Computed values

Compound & Symmetry & System & expt. & Functional & Remark & Result \\
\hline
monoclinic ordered Sn0.5Si0.5O2 & Cc & - & - & HSE06@PBE & - & calculated Eg 4.54 eV \\
cubic BAs & - & external pressure of 3 GPa & - & PBE+D3(BJ) & - & effective mass of electrons 0.29 m0 \\
Cd2SnZnO4 & Pm & +2.4% biaxial strain in the (001) plane & - & r2SCAN+D3(BJ) & doubtful: the gap is so narrow that the bands may be crossed or inverted & calculated Eg 0.05 eV \\
rhombohedral ordered Mg0.5Zn0.5Se & R3m & (0001) plane strained biaxially by +1.5%, remaining dimensions unchanged & - & DFT-LDA & without LO-TO splitting & highest optical phonon frequency at Γ 290 cm^-1 \\
cinnabar-type CdTe & - & - & CdTe (F-43m): bulk modulus = 42.1 GPa & bond-order (force field) & - & bulk modulus K 35 GPa \\
monoclinic Y3ScSi6N8O6 & Cm & +1% uniaxial deformation along [100] & - & SevenNet-0 (machine-learned potential) & - & average volume per atom 12.0 Å^3/atom \\
tetragonal KLi2BN2 & I4/mmm & ε_biax = +1% in the (110) plane & - & DFT-LDA & without LO-TO splitting & highest optical phonon frequency at Γ 1705 cm^-1 \\
trigonal Li2PbSiO4 & P3_121 & - & - & GGA-PBEsol & - & hole effective mass (harmonic mean over directions) 1.088 m0 \\